Gd2Mn2O7 (space group C2/m, #12), -2.4% uniaxial strain along [100] by GGA-PBEsol → density of states within about 0.4 eV of the Fermi level 0.318 states/eV per atom, spin polarisation near the Fermi level 85.70 %, largest spin moment on one atom 6.822 μB, energy relative to the unstrained cell 3.049 meV/atom, uniaxial stress, positive in tension -2.629 GPa
C8H7Cl4N2O2 (space group P2_1/m, #11), at 1.5 GPa by vdW-DF3-opt2 → density of states within about 0.4 eV of the Fermi level 0.048 states/eV per atom
HfNbO4 (space group C2/m), on the lattice of HfVO4 by r²SCAN → density of states within about 0.4 eV of the Fermi level 0.218 states/eV per atom
La4Ni6Au2SiGe7 (space group I-42m), +2% biaxial strain in the (001) plane, other dimensions held by r2SCAN+rVV10 → density of states within about 0.4 eV of the Fermi level 0.547 states/eV per atom, energy relative to the unstrained cell 10.82 meV/atom, mean in-plane stress, positive in tension 4.778 GPa
TiNb2Ru4Al (space group R3m, #160), R3m order with 50% unlike pairs by GGA-PBEsol → density of states within about 0.4 eV of the Fermi level 0.524 states/eV per atom, energy relative to the R-3m order with 100% unlike pairs 9.951 meV/atom
Pd10SeS7 (space group P1) by GGA-PBEsol → density of states within about 0.4 eV of the Fermi level 0.425 states/eV per atom
Fe4Ge (space group I4/m, #87), spins up-up-down by r²SCAN → density of states within about 0.4 eV of the Fermi level 0.839 states/eV per atom, spin polarisation near the Fermi level -1.11 %, largest spin moment on one atom 2.571 μB
Fe2As2O7 (space group P2_1/c, #14) by GGA-PBEsol → density of states within about 0.4 eV of the Fermi level 0.442 states/eV per atom, spin polarisation near the Fermi level -96.33 %, largest spin moment on one atom 3.502 μB
MgTaPtAu (space group P4mm, #99) by vdW-DF3-opt2 → density of states within about 0.4 eV of the Fermi level 0.582 states/eV per atom
Ni6PtGe4 (space group P3m1, #156), +1.5% shear strain between [11-20] and [0001] by GGA-PBEsol → density of states within about 0.4 eV of the Fermi level 0.580 states/eV per atom, energy relative to the unstrained cell 0.221 meV/atom, shear stress 0.403 GPa
In4Al2N5As (space group P3m1, #156), on the lattice of In4Ga2N5As by rev-vdW-DF2 → density of states within about 0.4 eV of the Fermi level 0.203 states/eV per atom
Ti3HfMn4 (space group Fmmm, #69) by r²SCAN (remark: doubtful: the average over energy may be far from the value at the Fermi level itself, and can even change the other way) → density of states within about 0.4 eV of the Fermi level 0.903 states/eV per atom
NbW2Mo8 (space group C2/m, #12), +1.2% biaxial strain in the (001) plane by r²SCAN → density of states within about 0.4 eV of the Fermi level 0.527 states/eV per atom, energy relative to the unstrained cell 5.905 meV/atom, mean in-plane stress, positive in tension 5.034 GPa
RbReO3Cl (space group P2_1/m, #11) by GGA-PBEsol (remark: doubtful: it relaxed to a cell whose proportions differ from the given one's by over 8%) → density of states within about 0.4 eV of the Fermi level 0.297 states/eV per atom, spin polarisation near the Fermi level -2.49 %, largest spin moment on one atom 0.105 μB
CuTaNbSb3 (space group I2_12_12_1, #24) by r2SCAN-L → density of states within about 0.4 eV of the Fermi level 0.559 states/eV per atom
Mg4La4BiP3O2 (space group Amm2, #38) by GGA-PBEsol → density of states within about 0.4 eV of the Fermi level 0.468 states/eV per atom, shear modulus (Hill average) 51.83 GPa, Young's modulus (Hill average) 128.7 GPa, Poisson's ratio (Hill average) 0.241, longitudinal speed of sound in a polycrystal 5.117 km/s, transverse speed of sound in a polycrystal 2.989 km/s
Ti3ZrBi2P2 (space group P3m1, #156), P3m1 order with 27% unlike pairs by HSE06 → density of states within about 0.4 eV of the Fermi level 0.355 states/eV per atom
Ni4In3Sn3 (space group P2/c, #13) by HISS → density of states within about 0.4 eV of the Fermi level 0.277 states/eV per atom
holmium polonide (space group I4/mmm, #139) by GGA-PBEsol (remark: doubtful) → density of states within about 0.4 eV of the Fermi level 2.532 states/eV per atom
TaNb2WSe8 (space group P-6m2, #187) by rev-vdW-DF2 → density of states within about 0.4 eV of the Fermi level 0.582 states/eV per atom
ZrTi5N8 (space group Cmmm, #65) by OFR2 → density of states within about 0.4 eV of the Fermi level 0.326 states/eV per atom
Hf2TaCo9 (space group R-3m, #166), +0.75% biaxial strain in the (0001) plane by GGA-PBEsol → density of states within about 0.4 eV of the Fermi level 1.427 states/eV per atom, energy relative to the unstrained cell 2.013 meV/atom, mean in-plane stress, positive in tension 3.455 GPa
Ba2SrY3Ag3Ga3 (space group Imm2, #44) by HSE12 → density of states within about 0.4 eV of the Fermi level 0.534 states/eV per atom
In5AlP2As4 (space group P4mm, #99), -2% uniaxial strain along [110] by r²SCAN → density of states within about 0.4 eV of the Fermi level 0.406 states/eV per atom